HfSnO4 in No. 14, (001) slab, film thickness 5.3 Å
functional: PBE0@PBE
calculated Eg: 5.00 eV

Mg3Au in No. 194, (0001) slab, film thickness 8.5 Å
functional: r2SCAN+rVV10
remark: doubtful: it includes the strain energy of another functional's geometry
surface energy γ: 1.04 J m-2

Sc2GeSiO7 in No. 8
functional: SevenNet-0+D3(BJ) (machine-learned potential)
Debye temperature (elastic): 561.3 K

roquesite (copper indium sulfide), (110) slab, film thickness 7.9 Å
functional: revPBE
ionisation energy: 5.11 eV
experiment: CuInS2 (I-42d): ionisation energy = 5.05 eV

calcium diazenide (CaN2) in No. 139, (100) slab, film thickness 7.2 Å
functional: PBE+D3
work function φ: 2.53 eV

Hf, (10-10) film, about 11 Å thick
functional: DFT-LDA
density of electronic states g(E) within roughly 0.2 eV on either side of the Fermi level: 1.321 states/eV per atom

Au2CuSn in P4mm
functional: DFT (r2SCAN)
density of electronic states g(E) within roughly 0.2 eV on either side of the Fermi level: 0.278 states/eV per atom
average Fermi velocity: 9.993 10⁵ m/s

Pd2GeSi in No. 31
functional: MACE-MPA-0 (machine-learned potential)
lowest zone-center optical phonon frequency (negative if imaginary): 80.65 cm-1